Calculated properties

- Na$_2$NiO$_2$ (space group Immm), aluminum dopant on a nickel site, ε$_{biaxial}$ = -0.5%, strain plane (100) in the ordered-cell basis, Al doping level 25%: HSE06 (remark: doubtful) theoretical widest gap near the Fermi level 0.882 eV
- Hf$_2$Nb$_2$CN$_2$ (space group Imm2), neutral niobium monovacancy (5-fold site), supercell size: 35 atoms: r2SCAN mean outward shift of the defect site's first shell of neighbours 0.090 Å, largest shift of a host atom 0.106 Å
- MgAl2O4 spinel (space group Fd-3m), Cu substituting for Al, 1 in 16: GW (G0W0 from r2SCAN) (remark: doubtful) theoretical widest gap near the Fermi level 4.163 eV
- Sc6ZrSe8 (space group I4/mmm), neutral Se vacancy (5-fold site), 30-atom cell, from the pure elements: optPBE-vdW (remark: doubtful) defect formation energy 3.70 eV
- Pt$_3$Se$_4$ (space group R$\bar{3}$m), chlorine dopant on a selenium site (site 2 of 2), site fraction 1/16: HSE06 (remark: doubtful: it includes the strain energy of another functional's geometry) substitution energy 0.24 eV
- Ag3In (space group Pmmn), (100) surface, 9.4 Å film: PET-OMat-S (machine-learned potential) surface energy 0.63 J/m2
- full-Heusler Co$_2$FeAl, lithium dopant on a cobalt site, Li doping level: 6.25%: TM density of states within about 0.4 eV of the Fermi level 0.343 states/eV per atom, spin polarisation near the Fermi level 23.75 %, net spin moment of the cell 38.01 μB, largest spin moment on one atom 2.737 μB
- SrRhNiGa2 (space group I-4m2), (100) surface, 6.2 Å film: r2SCAN surface energy 1.26 J/m2